Q: What does r2SCAN give for CuAu8Ga2 (C2/m)?
A: The NN Au–Ga separation is 2.54 Å, the NN Cu–Au separation is 2.60 Å and the NN Cu–Ga separation is 2.60 Å.

Task: estimate the r2SCAN+rVV10 result for AgBi (P2_1/m).
Answer: absorptive part of the interband relative permittivity at 0.5 eV 44, absorptive part of the interband relative permittivity at 0.75 eV 38, absorptive part of the interband relative permittivity at 1 eV 32, absorptive part of the interband relative permittivity at 1.25 eV 26, absorptive part of the interband relative permittivity at 1.5 eV 23 and absorptive part of the interband relative permittivity at 2 eV 19

Task: estimate the HSE06 result for KHg2SeBr8 (P-1).
Answer: calculated smallest direct gap 1.41 eV and calculated band gap including spin-orbit coupling 1.23 eV

Task: estimate the r2SCAN+rVV10 result for LiPuZrSe4 (Imma).
Answer: size of the spin moment per plutonium atom with spin-orbit interaction included 4.56 Bohr magnetons and net μ_spin (SOC) 4.84 μB per formula unit

Q: What does r2SCAN+rVV10 give for SrAc2Se4 (I-42d)?
A: The NN Ac–Se separation is 3.14 Å and the NN Sr–Se separation is 3.14 Å.

Task: estimate the r2SCAN result for L12 Sc3In.
Answer: average Bader volume per Sc atom 16.6 Å³ and average Bader volume per In atom 40.4 Å³

Task: estimate the r2SCAN+SOC result for Rb3BeH5 (I4/mcm).
Answer: spin splitting ΔE_VB 0.00 meV, valence-band spin-splitting coefficient α 0.00 eV Å, conduction band spin-splitting energy 0.00 meV and conduction band spin splitting parameter α_c 0.00 eV Å

Task: estimate the r2SCAN result for LaMg11Zn (C2/m) (remark: metallic, and in good metals electrons carry most of the heat).
Answer: B/G ratio 1.32, compressional wave velocity 5.72 km/s, shear wave velocity 3.51 km/s, mean sound speed 3.87 km/s, Debye temperature T_D 405 K and glass limit of κ_lat 0.87 W m-1 K-1